Calculated properties

Y<sub>2</sub>MgBaO<sub>5</sub>(1 0 0) [Immm, orthorhombic], 3.8 Å film / TPSS (remark: doubtful: it includes the strain energy of another functional's geometry) / surface energy σ 1.01 J/m²